Computed values

At the r2SCAN+SOC level, conduction-band electrons in triclinic PbBi6O20P4 (#2) shows a thermopower at 600 K for a doping level of 1e+18 cm⁻³ of -681 μV/K, a thermopower at 600 K for a doping level of 1e+19 cm⁻³ of -483 μV/K, a thermopower at 600 K for a doping level of 1e+20 cm⁻³ of -286 μV/K and a thermopower at 600 K for a doping level of 1e+21 cm⁻³ of -99 μV/K.
At the r2SCAN+SOC level, conduction-band electrons in rhombohedral InBi3O6 (#148) shows a thermopower at 600 K for a doping level of 1e+18 cm⁻³ of -703 μV/K, a thermopower at 600 K for a doping level of 1e+19 cm⁻³ of -505 μV/K, a thermopower at 600 K for a doping level of 1e+20 cm⁻³ of -309 μV/K and a thermopower at 600 K for a doping level of 1e+21 cm⁻³ of -136 μV/K.
According to r2SCAN+SOC, conduction-band electrons in rhombohedral SmOF has a thermopower at 600 K for a doping level of 1e+18 cm⁻³ of -712 μV/K, a thermopower at 600 K for a doping level of 1e+19 cm⁻³ of -513 μV/K, a thermopower at 600 K for a doping level of 1e+20 cm⁻³ of -315 μV/K and a thermopower at 600 K for a doping level of 1e+21 cm⁻³ of -121 μV/K.
At the r2SCAN+SOC level, holes in the valence band of trigonal Ga3InN4 (#156) (remark: The undoped crystal's own electrons and holes change the coefficient by 10 μV/K or more up to 10¹⁸ per cm³ at 900 K, and the second set's often at heavier doping and lower temperature too. Those values hang on the gap, and on giving electrons and holes the same relaxation time. r2SCAN usually makes a gap too narrow. HSE06 gives these bands a gap of 1.85 eV) shows a thermopower at 600 K for a doping level of 1e+18 cm⁻³ of 690 μV/K, a thermopower at 600 K for a doping level of 1e+19 cm⁻³ of 492 μV/K, a thermopower at 600 K for a doping level of 1e+20 cm⁻³ of 294 μV/K and a thermopower at 600 K for a doping level of 1e+21 cm⁻³ of 98 μV/K.